DFT results

## tetragonal hafnium silicate (HfSiO₄) (I4̄m2), v_O⁰, biaxial ε∥ = +1%, (001) plane in the ordered lattice's basis, cell size 24 atoms, μi at pure-element values
LDA results
remark: doubtful: it includes the strain energy of another functional's geometry
E_form: 6.57 eV